* α-cristobalite SiO2(101) with 4.9 single silanols per nm², reaction O-Zr(C5H5)(NMe2)2* + H2 → O-ZrH(C5H5)(NMe2)* + HNMe2 (co-reactant's ligand exchange; following O-H* + ZrCp(NMe2)3 → O-Zr(C5H5)(NMe2)2* + HNMe2; the grafted Zr is bonded to one O of the surface), 1.63 nm² cell: r2SCAN+rVV10 (remark: not checked against measurements; other bonds change too) reaction energy with reactants and products at infinite separation -0.33 eV, ΔE_rxn from separated reactants to products still adsorbed on the surface -0.07 eV
* m-HfO2(-111), bare before treatment, with S on O sites at 3.1 nm⁻², recoil ejection of HfS from the surface, kick along the outward normal to the group HfS as a whole with ligands that it shared with its neighbours, which has 4 Hf-O, 1 Hf-S and 1 S-Hf bonds to the surface and whose Hf lies 1.48 Å below the highest atom, 1.31 nm² cell at 0 K: PBEsol on r2SCAN geometries (remark: not checked against measurements) unrelaxed removal energy of neutral HfS (all atoms fixed) 17.24 eV